First-principles data

According to a collision-limit estimate on CCSD(T)//PBE0-D3(BJ), the gas-phase reaction TiCl → Ti + Cl (remark: not checked against measurements; a ground state's spin is unsure) has a log10(k∞,max/s⁻¹) at 200 °C of -30.1, a log10(k∞,max/s⁻¹) at 300 °C of -22.3 and a log10(k∞,max/s⁻¹) at 400 °C of -16.8.
According to r2SCAN ΔSCF on r2SCAN+rVV10 geometries, a surface Ga atom (bonded to 4 O; 4.7 Å below the adsorbate-free surface's top heavy atom) beside the adsorbed product of the step O-Mg(C5H5)* + H2O → O-Mg(OH)* + CpH (earlier: MgCp2 binds at O-H and loses Cp as CpH) on amorphous InGaZnO4 with a surface OH density of 6.9 nm⁻² (coverage 0.86 per nm²) (remark: its lab check passed, but had no case like this; one small patch, and a learned potential made the glass; the surface is metastable, as it has a lower form; the product may have lower forms) has a Ga 2p3/2 binding energy shift relative to the substrate peak of -0.22 eV, a Ga 2p3/2 XPS shift due to initial-state effects, measured from the substrate's own peak of -0.31 eV and a final-state component of the Ga 2p3/2 CLS (referenced to the substrate line) of 0.09 eV.
At the ωB97M-V/SMD//B3LYP-D4 with no outer waters level, the aqueous conversion of [CoCl2(OH)(H2O)2]⁻ (trigonal bipyramidal, quartet) to [CoCl2(OH)(H2O)]⁻ (tetrahedral, quartet) (balanced by liquid water) (remark: not checked against measurements) shows a Gibbs energy change under standard-state conditions at 25 °C of -13.3 kJ/mol.
According to harmonic transition-state theory on RPBE//rev-vdW-DF2, the reaction Ni(dmap)* → Ni(CH3N(CH3)CH2C(CH3)O)* + H* on Al/Ni-terminated NiAl(110) (dmap: 1-dimethylamino-2-propoxide) (remark: the barrier may be too low, as DFT didn't follow the whole path) has a log10 of the forward rate constant in s⁻¹ at 200 °C of 2.5, a log10 of the forward rate constant in s⁻¹ at 300 °C of 4.3, a log10 of the forward rate constant in s⁻¹ at 400 °C of 5.7 and a common logarithm of the rate constant of the back reaction in s⁻¹ per site, at 300 °C and unit coverages of 9.2.
According to RPBE//r2SCAN+rVV10, the etch step (*Si)3SiF + MeOH(g) → (*Si)3Si(OCH3) + HF(g) (MeOH replacing F) on fluorine-terminated silicon (111) with one Si-F bond per top-layer atom (1.15 nm² cell) (remark: not checked against measurements) has an energy of adsorption before reaction (negative = favourable) of 0.35 eV, an overall reaction energy (isolated reactants to isolated products) of 0.36 eV, a final-state energy relative to the separated reactants (products still adsorbed) of 0.62 eV and a desorption energy of the gas-phase product of -0.27 eV.
At the r2SCAN-D4//PBE0-D3(BJ) level, the gas-phase reaction ZrI4 + H2S → ZrI3(SH) + HI (remark: not checked against measurements; the barrier from the reactants' complex may be much higher) shows a one-step activation enthalpy at 298 K relative to the separated reactants of 52.1 kJ/mol.
According to r2SCAN with HSE06 band edges, carbon at the hafnium position in ZrHfO4 (P21) (an ordered alloy) (remark: a charge may not be stable; the host's gap may be too narrow) has an ε(-2/-3) − Ev of 4.64 eV and an Ec − ε(-2/-3) of 1.06 eV.
According to PBEsol ΔSCF on r2SCAN+rVV10 geometries, an O atom (in C5O5W; bonded to C, and to Mo of the surface) of the adsorbed product of the step W(CO)6 → W(CO)5* + CO* on clean Mo(110) surface (coverage 0.89 per nm²) (remark: its lab check passed, but had no case like this; the product may have lower forms) has a binding energy of the O 1s photoemission line (zero at the Fermi level, calibrated using one measured line) of 530.93 eV.
According to PBE0-D3(BJ), the gas-phase reaction Ti(NMe2)(OMe)3 → Ti(OMe)3 + NMe2 has a Ti-N bond distance to the departing ligand in the reactant complex of 1.885 angstrom, a total Wiberg-Mayer bond order to the leaving ligand of 1.00, an inverse compliance constant of the breaking bond of 331 N/m, a Bader fragment charge of the leaving ligand before dissociation of -0.48 e and a vertical bond dissociation energy, electronic energy only of 343 kJ/mol.
According to LC-ωPBE-D3(BJ)/SMD//B3LYP-D4, aqueous acid attack by H3O⁺ on cluster-modeled SiO2 (Si(OSiH3)2(OH)-OSiH3) with hydrolytic Si-O bond rupture (3 further explicit waters, etchant at 1 mol/L, associative path) (remark: this method missed its lab check; probably too high, as the hydronium must stay beside the bond) has a reactant-complex free energy at 25 °C, referenced to the free reactants of 36.0 kJ/mol, a G(TS1) − G(separated reactants) for Si–O formation at 25 °C of 90.6 kJ/mol, a G_rel of the 1st intermediate (adduct, T = 25 °C, referenced to separated reactants) of 86.5 kJ/mol, a ΔG(isolated reactants → TS3) at 25 °C with Si-O bond breaking and H transfer in TS3 of 86.4 kJ/mol and a product-complex free energy at 25 °C, referenced to the free reactants of 53.1 kJ/mol.
According to BEEF-vdW on rescaled rev-vdW-DF2 geometries, Ru replacing one Ni atom in the topmost atomic layer of the Ni-terminated (100) surface of δ-Ni2Si (axes b < a < c) (remark: the same calculation in rev-vdW-DF2 missed its lab check on pure metals; the clean slab may be magnetic) has a substitution energy ΔE_sub (Ru source: solid Ru, Ni sink: bulk ferromagnetic Ni) of 0.67 eV.
According to harmonic transition-state theory on optB88-vdW//rev-vdW-DF2, the reaction MoO(NH)Cl* → MoOCl* + NH* on Mo/N-terminated β-Mo2N(001) (remark: the same calculation in rev-vdW-DF2 missed its lab check on barriers) has a log10 of the forward rate constant in s⁻¹ at 200 °C of 4.2, a log10 of the forward rate constant in s⁻¹ at 300 °C of 5.7, a log10 of the forward rate constant in s⁻¹ at 400 °C of 6.7 and a common logarithm of the rate constant of the back reaction in s⁻¹ per site, at 300 °C and unit coverages of 2.0.
According to HSE06 on r2SCAN geometries, SiO2 (P3121) (α-quartz structure, in compression along [0001], other stresses relaxed) (remark: not checked against measurements; in r2SCAN an instability sets in before the peak) has a compressive σ_ideal (est. at r2SCAN ε_peak) of 15.9 GPa.
According to transition-state theory on r2SCAN+rVV10, the ligand transfer F* + Sn(acac)2 → acac* + SnF(acac), which hands acac to a top Si atom (originally bonded to 3 N and 1 F) on β-Si3N4(0001) with 6.0 F and 6.0 NH per nm² (1.50 nm² cell) (remark: this method missed its lab check on barriers; a lower path may exist) has a log10 of the kinetic constant in s⁻¹ for the adsorbed molecule passing over the barrier at 150 °C of -11.3, a log10 of the kinetic constant in s⁻¹ for the adsorbed molecule passing over the barrier at 250 °C of -6.7 and a log10 of the kinetic constant in s⁻¹ for the adsorbed molecule passing over the barrier at 350 °C of -3.5.
At the TASK on r2SCAN geometries level, F-43m SiGe containing 2.2×10²⁰ cm⁻³ of In_Si defects (0.926% of Si sites) (ordered alloy, periodic array of neutral dopants, at the undoped r2SCAN lattice, no spin-orbit coupling) (remark: not checked against measurements) shows a hole Fermi energy Ev − EF of the undoped host at equal hole density in the rigid-band approximation of 0.153 eV and a rigid-band density of states at the Fermi level of the undoped host at the same hole concentration of 2.2e+21 per eV per cm³.
According to RPBE on rescaled r2SCAN geometries, a free-standing wire, 1.15 nm across and running along [10-10], of Ru (P63/mmc) (36 atoms per repeat, 300 K, current along the wire) (remark: not checked against measurements; functionals differ widely on its moments) has a ballistic conductance G with a rigid -0.2 eV shift of the Fermi level of 8.90 G₀, a ballistic conductance G with a rigid -0.1 eV shift of the Fermi level of 7.33 G₀, a ballistic conductance G with a rigid +0.1 eV shift of the Fermi level of 8.29 G₀ and a ballistic conductance G with a rigid +0.2 eV shift of the Fermi level of 8.99 G₀.
At the ωB97M-V//ωB97X-D3(BJ) level, gaseous Pt(CO)2(OH2) (name: aquadicarbonylplatinum) (remark: a structure keeps a stray imaginary mode) shows an energy change of the cation on relaxation from the neutral geometry of -0.95 eV.
According to scalar-relativistic MP2, an isolated neutral Si–Ag atom pair (lowest electronic state found, relative to the separate atoms) (remark: not checked against measurements) has an E_int at R = 0.2 Å of 11691.5 eV, an E_int at R = 0.25 Å of 7179.7 eV, an E_int at R = 0.3 Å of 4749.2 eV, an E_int at R = 0.35 Å of 3311.3 eV, an E_int at R = 0.4 Å of 2339.2 eV and an E_int at R = 0.45 Å of 1673.9 eV.
At the transition-state theory on PBE0-D3(BJ) with Lindemann falloff level, the gas-phase reaction Al(N(CH3)2)(C2H5)2 → AlH(C2H5)2 + CH3NCH2 (remark: the same calculation in ωB97M-V missed its lab check on main-group rates; the saddle lies below the separated products) shows a log₁₀ of the unimolecular rate constant k_uni (s⁻¹) at 300 °C in 100 Pa of N2 of -1.5.
At the ωB97M-V//ωB97X-D3(BJ) level, the gas-phase dissociative ionization e⁻ + GaMe(NHMe) → Ga(NHMe) + CH3⁺ + 2 e⁻ (remark: not checked against measurements) shows a thermochemical reaction threshold ΔE(0 K) of 10.83 eV.
According to PBEsol on r2SCAN geometries, the (10-10) IDB* in AlN (P63mc) (with 10×10²⁰ free holes per cm³) (remark: not checked against measurements) has a fault energy per unit area of 241 mJ/m².
At the HSE06 on r2SCAN geometries level, an O atom (neighbours Zn at 2.06 Å (which has 4 O), In at 2.20 Å (5 O), In at 2.24 Å (5 O), In at 2.53 Å (6 O), In at 2.54 Å (6 O); 2.89 Å from the defect) at an O vacancy holding one H (charge 0; as H on metal; the missing O was bonded to 2 In, 1 Ga and 1 Zn; nearest metals In at 1.7 Å, In at 1.8 Å, Ga at 2.5 Å, Zn at 2.6 Å and Zn at 3.2 Å) in a-In–Ga–Zn–O with cation ratio In:Ga:Zn = 2:1:3 (remark: not checked against measurements; a learned potential made the glass; this form is never the stable one in HSE06) shows a contact hyperfine parameter for O-17 of -30.6 MHz, an oxygen-17 principal hyperfine parameter A of smallest magnitude of -20.2 MHz, an intermediate-magnitude ¹⁷O A-tensor principal component of -20.3 MHz and a ¹⁷O hyperfine principal value (largest in magnitude) of -51.3 MHz.
According to transition-state theory on optB88-vdW//r2SCAN+rVV10, the reaction [C5H7O2]* + HfCp(OMe)3 → OMe* + [C5H7O2]Hf(C5H5)(OMe)2* (HfCp(OMe)3 = (cyclopentadienyl)trimethoxohafnium) at a full inhibitor layer of acetylacetone (enol) (bound by Hacac → C5H7O2* + ½ H2; 2.7 per nm²) on clean W(110) surface (1.48 nm² cell, gas at 10 Pa) (remark: not checked against measurements; the product can fall back, so it assumes a further step that takes 1 s; with estimated vibrations) has a log10(r_net / s⁻¹) per site at 150 °C, competing reactions neglected of -27.1, a log10(r_net / s⁻¹) per site at 250 °C, competing reactions neglected of -25.5 and a log10(r_net / s⁻¹) per site at 350 °C, competing reactions neglected of -24.5.
At the detailed balance with unit sticking on rev-vdW-DF2 level, cyclo[CH2CH2CH2CHCH] adsorbed on Si-terminated C49-TiSi2(021) (axes a < c < b) (remark: this method missed its lab check on binding energies) shows a desorption rate constant at 200 °C, log10(k/s⁻¹) of 5.2, a desorption rate constant at 300 °C, log10(k/s⁻¹) of 7.4 and a desorption rate constant at 400 °C, log10(k/s⁻¹) of 8.9.